Simulation summary

## cubic Y2O3 (Ia-3, #206), pair made of Ge incorporated on the Y sublattice and N incorporated on the O sublattice, charge +3, spin 1/2, on the Y site with 6 O at a mean 2.28 Å, about C1 symmetry, nucleus: Y with 6 O at 2.18 to 2.42 Å, 3.3 Å from the atom with the most spin
DD-PBE0 on HSE06 geometries results
remark: the isotropic part lacks core polarization
⁸⁹Y Fermi contact coupling a_iso: -6.20 MHz
⁸⁹Y dipolar hyperfine coupling constant T (A∥ = A_iso + 2T): -1.12 MHz

## monoclinic HfO2 (P21/c), Ta on Hf's site next to Y on Hf's site, charge -1, spin 1/2, about C1 symmetry, nucleus: Y with 7 O at 2.17 to 2.36 Å, part of the defect, 3.31 Å from the atom with the most spin
PBEsol on HSE06 geometries results
remark: hardly checked against measurements for such a metal; the isotropic part lacks core polarization
⁸⁹Y Fermi contact coupling a_iso: -0.66 MHz
⁸⁹Y dipolar hyperfine coupling constant T (A∥ = A_iso + 2T): -0.14 MHz

## hexagonal La2O3 (P-3m1), N on O's site next to Y on La's site, charge 0, spin 1/2, on the O site with 6 La at a mean 2.73 Å, about Cs symmetry, nucleus: Y with 6 O at 2.24 to 2.73 Å and 1 N at 2.69 Å, part of the defect, 2.69 Å from the atom with the most spin
HSE results
remark: the isotropic part lacks core polarization
⁸⁹Y Fermi contact coupling a_iso: 3.91 MHz
⁸⁹Y dipolar hyperfine coupling constant T (A∥ = A_iso + 2T): -0.53 MHz

## hafnon (HfSiO4), pair made of a Si-on-Hf antisite defect and Y incorporated on the Hf sublattice, charge -2, spin 1/2, about C1 symmetry, nucleus: Y with 8 O at 2.18 to 2.39 Å, part of the defect, 3.2 Å from the atom with the most spin
r2SCAN on HSE06 geometries results
remark: the isotropic part lacks core polarization
⁸⁹Y Fermi contact coupling a_iso: -1.06 MHz
⁸⁹Y dipolar hyperfine coupling constant T (A∥ = A_iso + 2T): -0.14 MHz

## HfZrO4 (Pc), Ta on Hf's site next to Y on Zr's site, polar orthorhombic phase, Hf and Zr in alternate (001) planes, charge +1, spin 1/2, about C1 symmetry, nucleus: Y with 8 O at 2.19 to 3.02 Å, part of the defect, 2.38 Å from the atom with the most spin
r2SCAN on HSE06 geometries results
remark: a lower, rearranged state exists; the isotropic part lacks core polarization
⁸⁹Y Fermi contact coupling a_iso: 1.43 MHz
⁸⁹Y dipolar hyperfine coupling constant T (A∥ = A_iso + 2T): -0.54 MHz

## rutile GeO2 (P42/mnm, #136), Y incorporated on the Ge sublattice, charge +1, spin 1, about C2v symmetry, nucleus: Y with 8 O at 2.04 to 2.85 Å, part of the defect, 2.32 Å from the atom with the most spin
DD-PBE0 on HSE06 geometries results
remark: the isotropic part lacks core polarization
⁸⁹Y Fermi contact coupling a_iso: 4.32 MHz
⁸⁹Y dipolar hyperfine coupling constant T (A∥ = A_iso + 2T): -0.06 MHz

## alpha-Al2O3 (R-3c, #167), pair made of Cl incorporated on the O sublattice and Y incorporated on the Al sublattice, charge 0, spin 1/2, about C1 symmetry, nucleus: Y with 8 O at 2.09 to 3.07 Å and 1 Cl at 2.44 Å, part of the defect and with the most spin
r2SCAN on HSE06 geometries results
remark: hardly checked against measurements for such a metal; this charge is never the stable one; the orbital term is left out, and may be large; the isotropic part lacks core polarization
⁸⁹Y Fermi contact coupling a_iso: -1.57 MHz
⁸⁹Y dipolar hyperfine coupling constant T (A∥ = A_iso + 2T): 3.88 MHz

## wurtzite AlN (P63mc), Hf on Al's site next to Y on Al's site, charge 0, spin 1/2, about C1 symmetry, nucleus: Y with 5 N at 2.16 to 2.99 Å, part of the defect, 3.1 Å from the atom with the most spin
r2SCAN on HSE06 geometries results
remark: hardly checked against measurements for such a metal; the isotropic part lacks core polarization
⁸⁹Y Fermi contact coupling a_iso: -21.5 MHz
⁸⁹Y dipolar hyperfine coupling constant T (A∥ = A_iso + 2T): -11.4 MHz

## monoclinic ZrO2 (P21/c), Ti on Zr's site next to Y on Zr's site, charge 0, spin 1/2, about C1 symmetry, nucleus: Y with 7 O at 2.16 to 2.47 Å, part of the defect, 4.61 Å from the atom with the most spin
PBEsol on HSE06 geometries results
remark: a lower, rearranged state exists; the isotropic part lacks core polarization
⁸⁹Y Fermi contact coupling a_iso: -4.32 MHz
⁸⁹Y dipolar hyperfine coupling constant T (A∥ = A_iso + 2T): -1.43 MHz